First-principles data

HSE06 run on Mg3Zn3S5Se [P1] finished: formation energy = -1.22 eV per atom
r2SCAN run on KLi2LuSb2 [P-3m1, trigonal], Mg_{Li}, site fraction 1/18 finished: lattice constant a = 4.642 Å, lattice constant c = 8.637 Å, mean distance from the doped site to its 3 nearest neighbours = 2.751 Å, change in volume per atom = 0.453 %
HSE06 run on GaIn2N5Sc2 [Immm, orthorhombic], (010) face, 6.8 Å thick layer finished: electron affinity = 2.97 eV
DD-RSH-CAM run on scheelite-type barium tungstate [I41/a, tetragonal], Hf_{W}, site fraction 1/4 finished: theoretical gap between filled and empty levels = 4.038 eV, net spin moment of the cell = 2 μB, largest spin moment on one atom = 0.844 μB
rev-vdW-DF2 run on Ge2Sb2Se5 [P-3m1, trigonal], ultrathin sheet, 1-layer slab finished: formation energy = -0.23 eV per atom
r²SCAN+SOC run on AlTa2W [P4/mmm, tetragonal], (110) face, 4.7 Å thick layer finished: work function = 4.96 eV
PBEsol run on zinc-blende CdTe [F-43m], Ta substituting for Cd, 1 in 16 (remark: doubtful: the moment doesn't fit the electron count, so bands are partly filled on this k-mesh) finished: net spin moment of the cell = 2.75 μB, largest spin moment on one atom = 1.348 μB
SevenNet-0 (machine-learned potential) run on Re3Ru [Imm2], (100) surface, 5.5 Å film finished: surface energy = 2.78 J/m²
r2SCAN run on MoSi2-type Au2Al [I4/mmm], Hg substituting for Al, 1 in 9 finished: substitution energy = 1.69 eV
PET-OMat-S (machine-learned potential) run on Ba2As [Pnma], neutral Ba vacancy (9-fold site), 24-atom cell, As-rich finished: formation energy = -1.06 eV
r²SCAN+rVV10 run on PoSe3 [Im-3m], In substituting for Po, 1 in 16 (remark: doubtful: the cells may differ in a second way, such as a distortion that only some of them made, so their differences needn't come from the stated change) finished: substitution energy = -1.70 eV
r²SCAN+rVV10 run on CaCoGa4 [P21/m, monoclinic], Ir_{Co}, site fraction 1/4 finished: substitution energy = -0.98 eV
vdW-DF3-opt2 run on CaIn5Pd [P4/mmm, tetragonal] finished: density of states within about 0.4 eV of the Fermi level = 0.370 states/eV per atom
r²SCAN+SOC run on Al5TaTi4 [P4/mmm, tetragonal], In_{Al} (site 2 of 3), site fraction 1/20 finished: density of states within about 0.4 eV of the Fermi level = 0.728 states/eV per atom
r²SCAN+rVV10 run on BeCdSn2As4 [I-4], (100) surface, 8.7 Å film finished: ionization potential = 4.86 eV
PBEsol+DMFT run on CaH6MgRu [F-43m, cubic], Be_{Mg}, site fraction 1/8 finished: largest lasting moment of a d shell in the paramagnet = 0.039 μB, largest instantaneous moment of a d shell = 1.208 μB